GGA-PBEsol run on MgB2O4 (C2/c) finished: bulk modulus = 155 GPa
MACE-MPA-0 (machine-learned potential) run on LiFeSn2O6 (R3) (remark: not the ground state) finished: bulk modulus = 130 GPa